DFT-LDA predicts that the (100) surface of TaMnPt2 (I4/mmm) (7.7 Å film) (remark: doubtful: it includes the strain energy of another functional's geometry) has a surface energy of 2.9 J/m^2. r2SCAN meta-GGA predicts that the (101) Sr$_4$SnP surface (P4/mmm) (thickness t = 17.4 Å) has a mean nearest-neighbour distance of 3.245 Å, a vertical distance between the film's topmost and bottommost nuclei of 15.79 Å and a minimum atomic pair distance r$_{min}$ of 3.173 Å. r2SCAN+D3(BJ) gives the (101) V$_3$W$_2$Al surface (P4/mmm) (thickness t = 11.7 Å) a surface energy of 3.7 J/m^2. r2SCAN meta-GGA predicts that Pd$_8$TeS (P-4) has an E$_{form}$ of -0.2 eV/atom. PET-OMat-S (machine-learned potential) gives ZrTiTe$_3$ (P2$_1$/m) a Hill-averaged shear modulus G$_H$ of 29.22 GPa, a Hill-averaged Young's modulus of 71.95 GPa, a ν$_H$ of 0.231, a polycrystalline longitudinal elastic wave velocity v$_l$ of 3.585 km/s, a speed of sound (shear waves, polycrystal) of 2.120 km/s and a θ$_D$ from the mean sound velocity of 234.1 K. r2SCAN+SOC predicts that Zr$_4$BTe$_4$ (C2/m) has a mean density of states in a window of roughly ±0.4 eV centred on E$_F$ of 0.343 states/eV per atom. DFT (PBEsol) predicts that lanthanum aluminum germanide (P6$_3$/mmc) has a mean density of states in a window of roughly ±0.4 eV centred on E$_F$ of 0.397 states/eV per atom. HSEsol+SOC predicts that the (11-20) RbAgF$_2$ surface (R-3m) (thickness t = 12.3 Å) has an E$_{vac}$ − E$_{CBM}$ of 1.9 eV. MS-B86bl gives S substituting for N (next to 3 Al and 3 Y) in Y3Sc2Al2N7 (C2/m) (1 in 21) a computed energy gap between occupied and unoccupied states of 0.000 eV. PBEsol+D3 gives the (100) BaMgBiF surface (P4/nmm) (thickness t = 9.3 Å) an ionization potential of 2.9 eV. r2SCAN meta-GGA predicts that $\mathrm{V_{Zn}}^{0}$ (6-fold site) in LaTi$_2$Zn$_9$ (C2/m) (36-site supercell, all Δμ = 0 relative to the elemental phases) has a defect formation enthalpy ΔH$_f$ of 1.4 eV. MACE-MPA-0 (machine-learned potential) predicts that $\mathrm{V_{Cs}}^{0}$ in Cs$_2$TiP$_2$ (Ibam) (30-site supercell, all Δμ = 0 relative to the elemental phases) has a defect formation enthalpy ΔH$_f$ of 1.4 eV. WC predicts that $\mathrm{Ga_{In}}^{0}$ (site 1 of 2) in In$_2$Ga$_4$BP$_7$ (Cm) (28-site supercell, all Δμ = 0 relative to the elemental phases) (remark: doubtful: it includes the strain energy of another functional's geometry) has a defect formation enthalpy ΔH$_f$ of -0.4 eV. SOGGA gives LiAgSb$_2$O$_4$ (Pm) an orientationally averaged electronic relative permittivity ε$_r$,∞ of 5.743 and a directionally averaged long-wavelength refractive index of 2.396. HSE06 hybrid DFT predicts that $\mathrm{Ta_{Ti}}$ in cubic titanium(IV) sulfide (Fd-3m) (sublattice concentration 1/16) (remark: doubtful: it includes the strain energy of another functional's geometry) has a substitution energy E$_{sub}$ of 0.7 eV. r2SCAN meta-GGA predicts that Ti$_2$Co$_3$NiSi$_3$Ge (P1) has an E$_{form}$ of -0.5 eV/atom.